First-principles data

crystal  symmetry  case  method  substitution energy [eV]
rhombohedral Ge$_{2}$Si$_{5}$  #160  substitutional B on the Si site (site 3 of 10), 1/30 substitution  PBEsol  0.67